DFT-r2SCAN gives Zr(i)^{0} in zirconium gallium silicide Zr4GaSi (I422) (calculated in a cell of 24 atoms) an electronic DOS in a window of about ±0.4 eV centered on the Fermi energy of 0.636 states/eV per atom.

LAK predicts that the cesium ruthenium arsenide CsRu2As2 (I4/mmm) has an electronic DOS in a window of about ±0.4 eV centered on the Fermi energy of 0.672 states/eV per atom.

DFT-HSE06 gives Va(Ag)^{0} (site 3 of 3) in Ag5Cu4 intermetallic (P-3m1) (calculated in a cell of 36 atoms) an electronic DOS in a window of about ±0.4 eV centered on the Fermi energy of 0.236 states/eV per atom.

MS0 predicts that Si(As) (site 1 of 4) in ordered In2.5Al0.5NAs2 (P3m1) (substitution level 1/12) has an electronic DOS in a window of about ±0.4 eV centered on the Fermi energy of 0.119 states/eV per atom.

DFT-PBEsol predicts that P substituting for O (site 2 of 3) in Ru2O5 (C2/c) (1 in 20) has an electronic DOS in a window of about ±0.4 eV centered on the Fermi energy of 0.636 states/eV per atom.

DFT-r2SCAN predicts that Ru6Pt4CuNiAl4 (I4/mmm) has an electronic DOS in a window of about ±0.4 eV centered on the Fermi energy of 0.868 states/eV per atom and an energy relative to the composition-weighted average of Ru3Pt2NiAl2 and Ru3Pt2CuAl2 in their P4/mmm forms of -0.063 meV per atom.

DFT-r2SCAN predicts that Sn(Ti) (site 1 of 3) in Ti3CrCN3 (R3m) (8.33% Sn-doped) has an electronic DOS in a window of about ±0.4 eV centered on the Fermi energy of 0.296 states/eV per atom, a DOS spin polarization near EF of -13.68 %, a net μ_spin per cell of 10.07 Bohr magnetons and a maximum local spin moment of 2.705 Bohr magnetons.

HISS gives F(N) in theta-TaN (substitution level 1/18) an electronic DOS in a window of about ±0.4 eV centered on the Fermi energy of 0.080 states/eV per atom.

optB88-vdW gives Bi substituting for As in Hf2Ni9As (P4/mmm) (1 in 4) an electronic DOS in a window of about ±0.4 eV centered on the Fermi energy of 0.426 states/eV per atom.

DFT-PBEsol predicts that Ga(i)^{0} in Ta6Ga5 intermetallic (P63/mmc) (calculated in a cell of 44 atoms) has an electronic DOS in a window of about ±0.4 eV centered on the Fermi energy of 0.384 states/eV per atom.

DFT-r2SCAN predicts that Va(Ni)^{0} (next to 3 Sc and 6 Sn) in ScNiSn intermetallic (P-62m) (calculated in a cell of 27 atoms) has an electronic DOS in a window of about ±0.4 eV centered on the Fermi energy of 0.426 states/eV per atom.

r2SCAN+rVV10 predicts that Sc substituting for Ca in Ca2Pd2Si (Fdd2) (1 in 12) has an electronic DOS in a window of about ±0.4 eV centered on the Fermi energy of 0.447 states/eV per atom.